r2SCAN+rVV10 predicts that the Mo(110)/wz-Al0.67Sc0.33N(0001)/Mo(110) heterostructure under short-circuit conditions (8 cation planes thick, ordered alloy with zigzag chains of the rarer cation, bcc Mo strained to fit the film, abrupt single-domain model, with Al in place of all the outermost cations at its top interface, polarized away from the top interface, at the interface that the polarization points toward) (remark: not checked against measurements) has an areal density of contacts from the film's Sc to the electrode's Mo of 16.9 per nm², a shortest length of contacts from the film's Sc to the electrode's Mo of 2.79 Å and a mean length of contacts from the film's Sc to the electrode's Mo of 3.46 Å.